{"formula": "the product complex of the gas-phase ligand exchange Ni(acac)2 + Al(CH3)2Cl → Ni(acac)Cl + Al(acac)(CH3)2", "case": "triplet; acac: acetylacetonate", "xc": "ωB97X-D3(BJ)", "r(O–Al) for the extra bond linking the two reactants [Å]": 1.86, "bond order (Mayer) of the additional O···Al bonding interaction between the reactants": 0.57, "Σq_Hirshfeld (atoms of reactant 1) [e]": 0.38, "fragment spin population of reactant 1": 1.89}